Simulation summary

## rutile TiO<sub>2</sub> (#136), Ir dopant on a Ti site, net spin 2 μB at charge +3 and 3 μB at charge +2
DD-r2SCAN results
remark: the spin is unsure; depends on the cell's size
mass-weighted displacement ΔQ between the charge states (+3/+2): 1.08 amu^½ Å
largest displacement of an atom between the charge states (+3/+2): 0.06 Å

## RuCl2(CO)3 + Al(CH3)3 → Ru(CH3)Cl(CO)3 + Al(CH3)2Cl (gas-phase ligand exchange)
CCSD(T)//ωB97X-D3(BJ) results
remark: not checked against measurements
reaction enthalpy at 298 K: -100.0 kJ/mol

## non-crystalline Hf<sub>2</sub>Si<sub>2</sub>O<sub>5</sub>N<sub>2</sub>, one N2 molecule
rev-vdW-DF2 on r2SCAN+rVV10 geometries results
remark: not checked against measurements; a learned potential made the glass
solution energy at the lowest site (from the free gas, negative if bound, median over 5 cells): 0.18 eV

## Si(001)-(2×1) with all other surface sites capped by H, reaction PCl3(g) → PCl2* + Cl* (dissociative adsorption) at neighbouring atoms of two dimers in one row (bare Si and bare Si), 2.36 nm² cell
transition-state theory on r2SCAN+rVV10 results
remark: this method missed its lab check on barriers
log10 of the rate constant of crossing the barrier in s⁻¹ (from the adsorbed state, 400 °C): 11.7
log10 of the rate constant of crossing the barrier in s⁻¹ (from the adsorbed state, 600 °C): 11.9
log10 of the rate constant of crossing the barrier in s⁻¹ (from the adsorbed state, 800 °C): 12.0
log10 of the rate constant of crossing the barrier in s⁻¹ (from the adsorbed state, 1000 °C): 12.1

## amorphous multicomponent oxide with In, Ga and Zn cations in a mole ratio of 1:3:6, O atom (bonded to 1 Ga and 3 Zn; 2.92 Å from the defect) at an O vacancy (charge 0; the missing O was bonded to 2 Ga and 1 Zn; nearest metals Ga at 1.5 Å, Ga at 1.6 Å, Zn at 2.4 Å, Ga at 3.3 Å and Zn at 3.5 Å)
r2SCAN meta-GGA results
remark: not checked against measurements; a learned potential made the glass; with the core hole its sign may differ
initial-state O 1s binding-energy shift (relative to its element's mean in the defect-free film): 0.61 eV
initial-state O 1s binding-energy shift (relative to the same atom without the defect): 0.22 eV

## polar Pca2₁ phase of Hf<sub>0.5</sub>Zr<sub>0.5</sub>O<sub>2</sub> with 6.25 cat.% Mg and 12.5 cat.% Nb, stress-free, one quasi-random Hf13Zr13Nb4Mg2O64 cell, uniform polarization reversal with the polar and spacer layers swapping roles
DFT-LDA results
remark: the same calculation in r2SCAN+rVV10 missed its lab check; real films switch at far lower fields
intrinsic coercive field from the path's steepest slope (forward): 9.7 MV/cm
intrinsic coercive field from the path's steepest slope (backward): 10.8 MV/cm

## fluorine substituting for oxygen in amorphous gallium zinc oxide with Ga:Zn = 1:2, at an O site originally bonded to Zn at 1.96 Å, Zn at 1.97 Å, Zn at 1.99 Å, Zn at 2.00 Å
HISS results
remark: a learned potential made the glass; not checked against measurements; one site in one model
Fermi level, counted upwards from the conduction band minimum, at which the ion takes two electrons and parts into a neutral O vacancy and a distant ion (charge +1): -0.02 eV

## the gas-phase dissociative electron attachment e⁻ + Ta(SH)5 → Ta(SH)4 + SH⁻
CCSD(T)//ωB97X-D3(BJ) results
remark: not checked against measurements
thermochemical threshold energy at 0 K: 0.32 eV